Simulation summary

Ta3ReS8 [P-6m2] (+4.5% biaxial strain in the (0001) plane) was studied in LAK, where its density of states within about 0.4 eV of the Fermi level equals 0.584 states/eV per atom. CuCoRhF6 [P312] was studied in r2SCAN meta-GGA (remark: doubtful: the run may have ended in a false, metastable or unconverged electronic or spin state), where its density equals 5.308 g/cm³, its mean distance to the nearest neighbour equals 2.039 Å, its lattice constant a equals 5.244 Å, its lattice constant c equals 4.458 Å and its mean distance from the Cu site to its 6 nearest neighbours equals 2.119 Å.